Calculated properties

r2SCAN with HSE06 band edges run on HfO2 (Pca21), W on Hf's site (remark: further charges may be stable) finished: ZPL energy for hole capture by the +1 charge state = 3.11 eV, reorganization energy for hole capture by the q = +1 defect = 0.90 eV, mean phonon energy ħω for hole capture at q = +1 = 72 meV, lower limit of the Huang-Rhys parameter for hole capture at q = +1 = 12.5, classical barrier for nonradiative hole capture in charge state +1 = 1.37 eV, Eem (radiative h⁺ capture, initial charge +1) = 2.21 eV
r2SCAN with HSE06 band edges run on LuBiO3 (C2/c), interstitial O finished: ZPL energy for hole capture by the -1 charge state = 2.10 eV, reorganization energy for hole capture by the q = -1 defect = 1.63 eV, mean phonon energy ħω for hole capture at q = -1 = 16 meV, lower limit of the Huang-Rhys parameter for hole capture at q = -1 = 99.9, classical barrier for nonradiative hole capture in charge state -1 = 0.04 eV